Calculated properties

FeMg3Sc4 [No. 123] by r2SCAN meta-GGA (remark: the magnetic order is undecided) → highest magnetic moment on any atom 2.25 Bohr magnetons, magnetization 0.05 T, magnitude of the spin polarization at the Fermi level 9 %, FM stabilisation energy against the most favourable competing order 0.0 meV per magnetic atom
V4Ga2O11 [No. 2] by r2SCAN+U (remark: the magnetic order is undecided) → highest magnetic moment on any atom 0.83 Bohr magnetons, magnetization 0.27 T, FM stabilisation energy against the most favourable competing order 0.0 meV per magnetic atom
Y2CH [R-3m] by r2SCAN meta-GGA → highest magnetic moment on any atom 0.06 Bohr magnetons, magnetization 0.08 T, magnitude of the spin polarization at the Fermi level 22 %
Y5Si4 [No. 64] by r2SCAN meta-GGA (remark: the magnetic order is undecided) → highest magnetic moment on any atom 0.09 Bohr magnetons, magnetization 0.03 T, magnitude of the spin polarization at the Fermi level 45 %
Rh5VMg2B2 [No. 127] by r2SCAN meta-GGA (remark: the magnetic order is undecided) → highest magnetic moment on any atom 0.66 Bohr magnetons, magnetization 0.00 T, magnitude of the spin polarization at the Fermi level 0.00 %, FM stabilisation energy against the most favourable competing order -2 meV per magnetic atom
InNi2O4 [No. 227] by r2SCAN meta-GGA → highest magnetic moment on any atom 1.32 Bohr magnetons, magnetization 0.46 T, magnitude of the spin polarization at the Fermi level 100 %, FM stabilisation energy against the most favourable competing order 10 meV per magnetic atom
Sr7Na [No. 225] by r2SCAN meta-GGA → highest magnetic moment on any atom 0.08 Bohr magnetons, magnetization 0.04 T, magnitude of the spin polarization at the Fermi level 12 %, FM stabilisation energy against the most favourable competing order 11 meV per magnetic atom
NiTa8C4S8 [P-3m1] by r2SCAN meta-GGA → highest magnetic moment on any atom 1.31 Bohr magnetons, magnetization 0.00 T, magnitude of the spin polarization at the Fermi level 0.00 %, FM stabilisation energy against the most favourable competing order -10 meV per magnetic atom